When MoV<sub>3</sub> (space group C2/m) is calculated with r²SCAN, the volume is 14 Å³ per atom. When GaGeK (space group P6<sub>3</sub>/mmc) is calculated with GGA-PBEsol, the volume is 27 Å³ per atom.